First-principles data

Within r2SCAN+rVV10 with HSE06 band edges, tetragonal InGaAs₂ (112) [zincblende (110)] with a tetragonal Bi₂O₂Se (103) overlayer is found to have a valence offset (film less substrate) of -0.766 eV and a conduction offset (film less substrate) of -0.377 eV. Within r2SCAN+rVV10, the body-centered tetragonal In (001)/A15 Nb₃Au (100) interface is found to have a work of separation of 2.67 J/m², a shortest distance across of 2.70 Å and a contact potential of 0.0989 eV. Within a dielectric-dependent hybrid + SOC, the BaₓPb₁₋ₓHfO₃ (x = 0.5)–BaZrO₃ heterointerface on a (001) BaZrO₃ substrate is found to have a hole barrier from the first layer into the second of 0.460 eV, a calculated first layer's gap of 4.46 eV and a calculated second layer's gap of 5.16 eV. P63/mmc K3As(10-10) on Fm-3m K2PtCl6(111) was studied in r2SCAN+rVV10, where its work of separation equals 1.77 J/m², its shortest distance across equals 2.92 Å and its interface dipole equals -2.82 eV. the tetragonal HgCdTe₂ (100) [zincblende (110)]/palmierite-type Ba₃V₂O₈ (01-12) interface was studied in r2SCAN+rVV10, where its work of separation equals 0.435 J/m², its shortest distance across equals 2.21 Å and its interface dipole equals 0.857 eV. Fm-3m Co2MnSi(111) on P-6m2 InSe(0001) was studied in r2SCAN+rVV10 (remark: this method failed a lab check: work of separation), where its work of separation equals 1.82 J/m². the fluorite-type NiSi₂ (110)/cubic TiC (100) interface was studied in r2SCAN+rVV10, where its work of separation equals 2.23 J/m², its shortest distance across equals 1.93 Å and its contact potential equals 0.192 eV. Within r2SCAN+rVV10, the hexagonal GaN (0001)A/trigonal HfS₂ (0001) interface is found to have a work of separation of 1.10 J/m², a shortest distance across of 1.68 Å and an interface dipole of -0.601 eV.